We ran r2SCAN on orthorhombic Ba2Sr2CaB3O9Cl (C2221, no. 20) and found that its net magnetization is 0.00 Bohr magnetons per atom. When monoclinic IrTiO4 (P21/c, no. 14) is calculated with r2SCAN, the cell volume per atom is 10.4 Å3/atom. We ran r2SCAN on fct PtCo and found that its crystal density is 15.79 g/cm3, its E_hull (compound itself excluded from the hull) is 3 meV atom⁻¹, its cohesion energy is 5.34 eV atom⁻¹ and its density of states at the Fermi level is 0.70 per eV per atom. In the lab, PtCo (phase not stated) shows a density of 15.7 g/cm³ (X-ray density). When Ru2WO7 (Pc) is calculated with r2SCAN+rVV10, the crystal density is 7.56 g/cm3, the E_hull (compound itself excluded from the hull) is 41 meV atom⁻¹, the cohesion energy is 5.81 eV atom⁻¹ and the density of states at the Fermi level is 0.24 per eV per atom. We ran r2SCAN on monoclinic Mo3LaN5 (P21, no. 4) and found that its crystal density is 7.46 g/cm3, its E_hull (compound itself excluded from the hull) is -61 meV atom⁻¹, its cohesion energy is 5.93 eV atom⁻¹ and its density of states at the Fermi level is 0.15 per eV per atom. We ran r2SCAN on monoclinic LaBaO2 (Pm, no. 6) and found that its cell volume per atom is 22.6 Å3/atom. When monoclinic MoSeF7 (P21/c, no. 14) is calculated with r2SCAN+U+rVV10, the crystal density is 3.89 g/cm3, the E_hull (compound itself excluded from the hull) is 40 meV atom⁻¹ and the density of states at the Fermi level is 0.04 per eV per atom. We ran r2SCAN+rVV10 on Ti2PN (P63/mmc) and found that its crystal density is 4.83 g/cm3, its E_hull (compound itself excluded from the hull) is 123 meV atom⁻¹, its cohesion energy is 6.10 eV atom⁻¹ and its density of states at the Fermi level is 0.31 per eV per atom. When hexagonal WFeN2 (P63/mmc, no. 194) is calculated with r2SCAN, the net magnetization is 1.00 Bohr magnetons per atom. We ran r2SCAN on monoclinic RuNd2LiO6 (P21/c, no. 14) and found that its crystal density is 6.82 g/cm3 and its E_hull (compound itself excluded from the hull) is -45 meV atom⁻¹. We ran r2SCAN on the (001) surface of Fe7Co3Al10 (P2/m) and found that its E_surf is 2.33 J m-2. When YFe2GaC (Cmcm) is calculated with r2SCAN, the cell volume per atom is 14.3 Å3/atom. When monoclinic Ti2NiTe5 (P21/m, no. 11) is calculated with r2SCAN+rVV10 (remark: the magnetic order is undecided), the largest site-resolved magnetic moment is 0.20 Bohr magnetons, the saturation magnetic polarisation J_s is 0.02 T, the unsigned degree of spin polarisation at E_F is 23 % and the energy of the lowest non-ferromagnetic order relative to the ferromagnetic state is 0.0 meV per magnetic atom. When the (100) face of monoclinic WV8Ge (P2/m, no. 10) is calculated with r2SCAN, the E_vac − E_F is 3.82 eV. When NiMnSc2O6 (R3) is calculated with r2SCAN+U, the modulus of elasticity in shear is 85 GPa and the elastic modulus is 221 GPa. We ran r2SCAN+DMFT at 600 K on tetragonal VTi2Sr3N6 (P4/nmm, no. 129) (double counting: following, bands: r2scan, kelvin: 600) and found that its magnetic-ion share of the DMFT DOS at the gap edge where that share is smaller (0 if gapless or if a wide band sets the gap) is 0.00 %. We ran r2SCAN+rVV10 on monoclinic Ca5P3 (C2/m, no. 12) and found that its crystal density is 2.46 g/cm3, its E_hull (compound itself excluded from the hull) is -33 meV atom⁻¹, its cohesion energy is 4.01 eV atom⁻¹ and its density of states at the Fermi level is 0.04 per eV per atom. When monoclinic VSi (P21/m, no. 11) is calculated with r2SCAN, the net magnetization is 0.00 Bohr magnetons per atom. When V2Ru3Si (P-3m1) (double counting: fixed, bands: r2scan, kelvin: 600) is calculated with r2SCAN+DMFT at 600 K with a fixed double counting, paramagnetic, the paramagnetic DMFT band gap is 0.0 eV, the m*/m_band (DMFT) is 1.28, the DMFT Sommerfeld coefficient per mole of formula units is 15.9 mJ/(mol K²), the largest persistent on-site moment along one axis in the paramagnetic DMFT solution is 0.30 Bohr magnetons and the maximum DMFT instantaneous local moment √⟨m_z²⟩ is 1.83 Bohr magnetons. We ran r2SCAN+rVV10 on rhombohedral ScTeI7 (R-3, no. 148) and found that its cell volume per atom is 39.9 Å3/atom. We ran r2SCAN on hexagonal Ir2FeB (P63/mmc, no. 194) and found that its calculated band-gap energy is 0.00 eV. We ran r2SCANh on monoclinic zinc thioaluminate (Pc, no. 7) and found that its calculated direct gap E_g^dir is 4.53 eV, its crystal density is 2.79 g/cm3 and its E_hull (compound itself excluded from the hull) is 7 meV atom⁻¹. When ZnAl2S4 (wurtzite, P63mc) is measured, the density is 2.63 g/cm³ (prepared at 1100 C, pycnometry). We ran r2SCAN+rVV10 on rhombohedral Bi2GeSe4 (R-3m, no. 166) and found that its modulus of elasticity in shear is 24 GPa and its elastic modulus is 60 GPa. When Y3TiO6 (P21/c) is calculated with r2SCAN+U, the E_f is -3.70 eV atom⁻¹.